DFT results

We ran PBE0-D3(BJ) on the gas-phase reaction Al(N(CH3)2)2(EtCp) → Al(N(CH3)2)(EtCp) + N(CH3)2 (remark: not checked against measurements) and found that its reaction enthalpy at 298 K is 335.0 kJ/mol and its reaction entropy at 298 K and 1 bar is 211 J/(mol K).